Task: estimate the ωB97M-V/SMD//B3LYP-D4 with no outer waters result for the aqueous [ZrF<sub>2</sub>(OH)<sub>3</sub>(H<sub>2</sub>O)]⁻ ion (singlet octahedral complex).
Answer: lowest Zr–F Wiberg bond index 0.56, greatest Wiberg index W(Zr–F) 0.58, lowest Zr–OH Wiberg bond index 0.71, WBI_max(Zr–OH) 0.80 and WBI(Zr–OH₂) 0.24

Q: What does ωB97M-V/SMD//B3LYP-D4 with no outer waters give for aqueous [ZrF7]³⁻ (capped octahedral, singlet)?
A: The lowest Zr–F Wiberg bond index is 0.48 and the greatest Wiberg index W(Zr–F) is 0.52.